Computed values

Q: What does PBEsol give for hexagonal close-packed titanium(0001) surface (9.3 Å thick film)?
A: The electronic DOS in a window of about ±0.2 eV centered on the Fermi energy is 1.729 states/eV per atom.

Q: What does PBEsol give for MoNbAs₂(101̄0) surface in P3̄m1, trigonal (8.6 Å thick film)?
A: The electronic DOS in a window of about ±0.2 eV centered on the Fermi energy is 0.767 states/eV per atom.